{"formula": "hexagonal WB2(0001)/tetragonal Zr3GeO8(101) interface", "xc": "r2SCAN+rVV10", "shortest distance across the interface [Å]": 2.05, "interfacial dipole energy [eV]": 1.65}
{"formula": "Pd(111) on an OsO2(110) substrate", "xc": "r2SCAN+rVV10", "ideal work of separation (W_sep) [J/m²]": 1.97, "work of adhesion (limited to the metal's work of cohesion) [J/m²]": 1.97, "Young's contact angle [degrees]": 88, "separation between the metal and substrate slabs [Å]": 1.71}
{"formula": "Ni(111) on a MgAl2O4(001) substrate", "xc": "r2SCAN+rVV10 with HSE06 band edges", "electron injection barrier [eV]": 3.31}
{"formula": "cubic Fe(111)/hexagonal CdS(10-10)", "xc": "r2SCAN+rVV10 with HSE06 band edges", "remark": "this method failed a lab check: a barrier's change between two metals on one substrate", "electron injection barrier [eV]": 0.29, "hole injection barrier [eV]": 1.90}
{"formula": "AlN(0001) covered by Nb2Se3", "xc": "r²SCAN", "interfacial energy [J/m²]": 1.73}
{"formula": "hexagonal Al5C3N(0001)/tetragonal AlInAs2(112) [zincblende (110)] junction", "xc": "r2SCAN+rVV10 with HSE06 band edges", "valence band offset of Al5C3N with respect to AlInAs2 [eV]": -0.43, "conduction band offset of Al5C3N with respect to AlInAs2 [eV]": 0.48}
{"formula": "Pd(111)/ML ZrNCl junction", "xc": "r2SCAN+rVV10", "work of adhesion W_adh for rigid separation [J/m²]": 0.521, "sheet-to-surface distance [Å]": 2.721, "work function Φ of the contact [eV]": 5.328, "vacuum level shift on adding the 2D layer [eV]": -0.578}
{"formula": "Fm-3m Th(100) on I41/a SrMoO4(001)", "xc": "r2SCAN+rVV10", "remark": "this method failed a lab check: work of separation", "separation work [J/m²]": 1.35}
{"formula": "Ba0.5Pb0.5TiO3/SrSnO3 heterojunction, (001) orientation, at the in-plane lattice constant of SrSnO3", "xc": "a dielectric-dependent hybrid + SOC", "remark": "this method failed a lab check: barrier for electrons", "conduction band offset of SrSnO3 with respect to Ba0.5Pb0.5TiO3 [eV]": 0.226}
{"formula": "hexagonal GaS(0001)/rhombohedral MoS2(0001) junction", "xc": "r2SCAN+rVV10 with HSE06 band edges", "valence band offset of GaS with respect to MoS2 [eV]": -0.43, "conduction band offset of GaS with respect to MoS2 [eV]": 0.44}
{"formula": "RuAl(110) on a LiCl(001) substrate", "xc": "r2SCAN+rVV10", "separation between the metal and substrate slabs [Å]": 2.77}
{"formula": "Ni2Ge on GaAs(001)", "xc": "r²SCAN", "interfacial energy [J/m²]": 1.22}
{"formula": "Ni(001) on a RuSi(110) substrate", "xc": "r2SCAN+rVV10", "separation between the metal and substrate slabs [Å]": 1.78}
{"formula": "CoSi2(111)/ML WS2 junction", "xc": "r2SCAN+rVV10 with HSE06 band edges", "remark": "this method failed a lab check: a barrier's change between two contacts, against spectra", "electron injection barrier [eV]": 1.285, "hole injection barrier [eV]": 0.781}
{"formula": "R3m InGaZnO4(11-20) on P3221 SiO2(10-10)", "xc": "r2SCAN+rVV10 with HSE06 band edges", "valence band offset of InGaZnO4 with respect to SiO2 [eV]": 0.94, "conduction band offset of InGaZnO4 with respect to SiO2 [eV]": -3.94}
{"formula": "cubic CdSe(110)/cubic La2Hf2O7(110) interface", "xc": "r2SCAN+rVV10", "separation work [J/m²]": 0.50, "shortest distance across the interface [Å]": 2.19, "interfacial dipole energy [eV]": 0.96}
{"formula": "Pd(111) on SrO(110) (rock salt structure)", "xc": "r2SCAN+rVV10 with HSE06 band edges", "electron injection barrier [eV]": 2.34}
{"formula": "ZrB12 on BP(110)", "xc": "r²SCAN", "interfacial energy [J/m²]": 1.84}
{"formula": "ZnTe/Hg0.375Cd0.625Se heterojunction, (001) orientation, at the in-plane lattice constant of GaSb", "xc": "HSE06 + SOC", "conduction band offset of Hg0.375Cd0.625Se with respect to ZnTe [eV]": -1.774, "valence band offset of ZnTe with respect to Hg0.375Cd0.625Se [eV]": 0.520, "calculated bandgap of ZnTe [eV]": 1.959, "calculated bandgap of Hg0.375Cd0.625Se [eV]": 0.705}
{"formula": "a-ZrO2–crystalline Mo3TaC4 interface, with 7 interfacial O atoms per nm²", "xc": "r²SCAN", "remark": "a learned potential made the glass; this method failed its lab check", "effective workfunction Φ_eff [eV]": 4.390}
{"formula": "orthorhombic GeS(100)/hexagonal CuAlO2(10-10) interface", "xc": "r2SCAN+rVV10", "separation work [J/m²]": 0.42, "shortest distance across the interface [Å]": 2.75, "interfacial dipole energy [eV]": 0.12}
{"formula": "Pnma Li3PO4(100) on P212121 Ag2GeO3(011)", "xc": "r2SCAN+rVV10", "separation work [J/m²]": 0.83, "shortest distance across the interface [Å]": 1.97, "interfacial dipole energy [eV]": -0.56}
{"formula": "P-62m Pt2Ge(10-10) on Fm-3m CsF(110)", "xc": "r2SCAN+rVV10 with HSE06 band edges", "remark": "this method failed a lab check: a barrier's change between two metals on one substrate", "electron injection barrier [eV]": 3.14, "hole injection barrier [eV]": 4.20}
{"formula": "monolayer WSTe stacked on monolayer GaSe", "xc": "r2SCAN+rVV10 with HSE06 band edges", "conduction band offset of WSTe with respect to GaSe [eV]": 0.334}